First-principles data

Q: What does harmonic transition-state theory on optB88-vdW//rev-vdW-DF2 give for decomposition of adsorbed SiCl₂SiCl₃ to adsorbed SiCl₃ and adsorbed SiCl₂ on Co/Si-terminated CoSi₂(110) (remark: the same calculation in rev-vdW-DF2 missed its lab check on barriers)?
A: The log10 of the forward rate constant in s⁻¹ (200 °C) is 5.5, the log10 of the forward rate constant in s⁻¹ (300 °C) is 6.7, the log10 of the forward rate constant in s⁻¹ (400 °C) is 7.6 and the log10 of the backward rate constant in s⁻¹ (300 °C, per site at unit coverages) is 3.4.

Task: estimate the rev-vdW-DF2 result for CH₃CH(CH₃)OH* → CH₃CH(CH₂)OH* + H* on Rh(111).
Answer: C-H distance in the transition state (breaking bond) 1.49 Å, magnitude of the transition state's imaginary frequency (rigid slab) 909 cm-1, net Bader charge on the adsorbate in the transition state 0.02 e and zero-point correction to the forward barrier -0.14 eV